oxygen vacancy (V_O) in the vicinity of the β-Ga2O3(-201)/amorphous SiO2 interface, 3.1 Å into the amorphous SiO2 from interface 2, at a site bonded to 2 Si
functional: DFT-HSE06
remark: one site in one model; includes a wider rearrangement of the stack; its rebonding leaves an atom further out short of a bond; not converged with the cell's size; this method missed its lab check
(+2/0) charge transition level above the VBM of β-Ga2O3: 3.07 eV
transition level below conduction band of β-Ga2O3 (+2/0): 1.12 eV
thermodynamic transition level ε(+2/0) relative to the valence band maximum of amorphous SiO2: 3.52 eV
E_c − E(+2/0), amorphous SiO2: 3.95 eV

oxygen vacancy (V_O) in the vicinity of the β-Ga2O3(-201)/amorphous Al2O3 interface, 3.3 Å into the β-Ga2O3 from interface 1, at a site bonded to 3 Ga
functional: DFT-HSE06
remark: one site in one model; a metastable level; this method missed its lab check
(+2/+1) charge transition level above the VBM of β-Ga2O3: 3.26 eV
transition level below conduction band of β-Ga2O3 (+2/+1): 0.94 eV
thermodynamic transition level ε(+2/+1) relative to the valence band maximum of amorphous Al2O3: 2.57 eV
E_c − E(+2/+1), amorphous Al2O3: 2.87 eV
(+1/0) charge transition level above the VBM of β-Ga2O3: 2.86 eV
transition level below conduction band of β-Ga2O3 (+1/0): 1.33 eV